La3InS6 (P21212) by r2SCAN meta-GGA -> ⟨q_Bader⟩(La) 1.93 e, ⟨q_Bader⟩(In) 1.41 e, ⟨q_Bader⟩(S) -1.20 e
cesium holmium sulfide (CsHoS₂) (R3̄m) by r2SCAN+rVV10 -> ⟨q_Bader⟩(Cs) 0.78 e, ⟨q_Bader⟩(Ho) 1.98 e, ⟨q_Bader⟩(S) -1.38 e
Co₃F₅O (Pmn2₁) by r2SCAN+U -> ⟨q_Bader⟩(Co) 1.63 e, ⟨q_Bader⟩(O) -1.06 e, ⟨q_Bader⟩(F) -0.77 e
intermetallic ScRhSn (P6̄2m) by r2SCAN meta-GGA -> ⟨q_Bader⟩(Sc) 1.58 e, ⟨q_Bader⟩(Rh) -1.40 e, ⟨q_Bader⟩(Sn) -0.18 e
scandium hafnium silicide (Sc₃HfSi₈) (Pmm2) by r2SCAN meta-GGA -> ⟨q_Bader⟩(Sc) 1.47 e, ⟨q_Bader⟩(Hf) 1.48 e, ⟨q_Bader⟩(Si) -0.74 e
intermetallic Sc₄PdZn₃ (P4/mmm) by r2SCAN meta-GGA -> ⟨q_Bader⟩(Sc) 1.49 e, ⟨q_Bader⟩(Pd) -1.75 e, ⟨q_Bader⟩(Zn) -1.40 e
intermetallic Nb₁₂AlSn₃ (Pmmm) by r2SCAN meta-GGA -> ⟨q_Bader⟩(Nb) 0.25 e, ⟨q_Bader⟩(Al) -0.01 e, ⟨q_Bader⟩(Sn) -1.01 e
intermetallic Fe₃Pd₁₂Ag (P4/mmm) by r2SCAN meta-GGA -> ⟨q_Bader⟩(Fe) 0.85 e, ⟨q_Bader⟩(Pd) -0.22 e, ⟨q_Bader⟩(Ag) 0.13 e